DFT results

r2SCAN meta-GGA run on NiAl2O4 in I41/amd, Li substituting for Al, 1 in 8 finished: electronic density of states near the Fermi level (within about 0.4 eV) = 0.164 states/eV per atom, spin polarization near the Fermi level = -99.83 %, net spin magnetic moment per cell = 10 μB, highest spin magnetic moment among all atomic sites = 1.881 μB
r2SCAN meta-GGA run on Pb3SSeTe in P3m1, No. 156, selenium-site bismuth (site 2 of 2), 1 in 6 finished: computed largest energy gap near the Fermi level = 0.533 eV, computed HOMO-LUMO gap = 0.000 eV